ensemble Monte Carlo (on r2SCAN's valleys corrected by HSE06) gives ZnBeTe₂ in I4̄2d (bands: hse06, direction: fastest, kelvin: 300, field: 100, length: 50) (remark: with couplings borrowed from higher states) an electron mobility along the field by Monte Carlo of 390 cm²/(V s).

r²SCAN gives Ca₅Ga₂As₆ in Pbam a lattice thermal conductivity along a at 300 K by the Boltzmann equation in r2SCAN of 2.08 W/(m K), a lattice thermal conductivity along b at 300 K by the Boltzmann equation in r2SCAN of 1.96 W/(m K), a lattice thermal conductivity along c at 300 K by the Boltzmann equation in r2SCAN of 3.82 W/(m K), a free path beyond which half of the heat is carried at 300 K by the Boltzmann equation in r2SCAN of 21.1 nm, a mean lattice thermal conductivity with one isotope of each element at 300 K by the Boltzmann equation in r2SCAN of 2.64 W/(m K) and a share of the heat-carrying phonons' scattering that is by four-phonon collisions at 300 K by the Boltzmann equation in r2SCAN of 5.7 %.

HSE06 gives TaBr₄Cl in P1̄ a computed least direct gap of 3.15 eV.

r²SCAN gives RbMn6O12 in P-1 (remark: the magnetic order is undecided) a net magnetic moment of 0.2 μB per atom.

r2SCANh predicts that Mg₂Si₂As₃P in C2 (remark: without LO-TO splitting) has a highest zone-center phonon frequency of 461 cm⁻¹.

r2SCAN+U gives NaCuO2 in C2/m a Debye mean of the sound speeds of 2.93 km/s, a highest sound speed in any direction of 8.62 km/s, a lowest sound speed in any direction of 1.74 km/s, an acoustic impedance of a polycrystal of 23.1 MRayl and a least lattice thermal conductivity at 300 K by Cahill's model of 1.08 W/(m K).

G₀W₀@r2SCAN (with r2SCAN's spin-orbit coupling added) gives scheelite-type CaMoO4 in I41/a a computed least direct gap by G0W0 with spin-orbit coupling of 5.95 eV and a computed excess of the least direct gap over the band gap by G0W0 with spin-orbit coupling of 0.00 eV.

r2SCAN+U predicts that NbV₃O₈ in Cm has a free path beyond which half of the heat is carried at 300 K by the Boltzmann equation in r2SCAN+U of 36.2 nm and a share of the heat-carrying phonons' scattering that is by four-phonon collisions at 300 K by the Boltzmann equation in r2SCAN+U of 6.9 %.

r2SCAN with independent particles and HSE06's gap, where absorption reaches 1 per μm gives ScTa(PO₄)₂(SO₄) in Cc a photon energy at which absorption reaches 1 per μm of 5.21 eV.

perturbation theory (r2SCAN) gives La₃AlS₆ in Cmc2₁ an electronic permittivity, as AMSET was given it of 5.5.

r2SCAN+rVV10 predicts that La3ZnCl3 in I4132 has a density of 4.68 g/cm³, an energy above competing phases of 71 meV/atom, a cohesive energy of 4.30 eV/atom and a states at Fermi level of 0.67 per eV per atom.

r2SCAN+rVV10 gives Hf₃GeO₈ in P4̄3m a volume of 11 Å³ per atom.

r²SCAN gives Ca₄ZnO₅ in I4 a formation energy of -2.8 eV per atom.

r²SCAN gives Pd₅InAs in P4/mmm a net magnetic moment of 0.0 μB per atom.

r2SCANh gives potassium trimolybdate (K₂Mo₃O₁₀) in C2/c an electronic permittivity of 3.04, a lowest optical vibration at Γ of 39 cm⁻¹ and a highest vibration at Γ, with the longitudinal shift of 1015 cm⁻¹.

optB86b-vdW predicts that Ge₂S in Cmcm has a net magnetic moment of 0.0 μB per atom.

phonons alone in PBEsol, with the spins held in order, at 300 K gives Mn2Co4GaGe in R-3m a phonon-limited resistivity at 300 K of 21.90 μΩ cm.

r²SCAN gives V₅C₂ in P1̄ a formation energy of -0.4 eV per atom.

Boltzmann equation in r2SCAN+rVV10, with O's mass set to 79 predicts that InO in I4/mmm (temperature: 300, mass of: O, mass: 79.0) has a mean lattice thermal conductivity at 300 K by the Boltzmann equation in r2SCAN, with one element's mass changed of 17.83 W/(m K), a lattice thermal conductivity in its best direction at 300 K by the Boltzmann equation in r2SCAN, with one element's mass changed of 20.13 W/(m K), a lattice thermal conductivity in its worst direction at 300 K by the Boltzmann equation in r2SCAN, with one element's mass changed of 13.22 W/(m K), a ratio of the best direction's lattice thermal conductivity to the worst's at 300 K by the Boltzmann equation in r2SCAN, with one element's mass changed of 1.52, a mean lattice thermal conductivity with one isotope of each element at 300 K by the Boltzmann equation in r2SCAN, with one element's mass changed of 17.85 W/(m K) and a mean width of the phonons, as a share of their frequency, at 300 K by the Boltzmann equation in r2SCAN, with one element's mass changed of 1.28 %.

r2SCAN+U gives CuAu₂RuO₄ in P2/m a computed band gap of 0.0 eV.

r²SCAN predicts that AgHgS in C2/m has a shear modulus of 6 GPa and a Young's modulus of 17 GPa.

HSE06 gives Ag₂HgSiSe₂S₂ in C2 a net magnetic moment of 0.0 μB per atom.

B3LYP gives silicon monoselenide (SiSe) in Cmcm an electronic permittivity of 3.71, a lowest optical vibration at Γ of 54 cm⁻¹ and a highest vibration at Γ, with the longitudinal shift of 514 cm⁻¹.

r²SCAN gives Ba₃GaGe₃(001) surface in Imm2 a surface energy of 0.3 J/m².